[r2SCAN+rVV10] Ba2SeBr2 (space group R-3m): hole mass (in the ab plane) = 2.8 m_e, hole mass (along c) = 9.8 m_e
[HSE06] CrTa3(PO4)6 (space group R3): theoretical least direct gap = 4.78 eV, theoretical band gap with spin-orbit coupling = 4.71 eV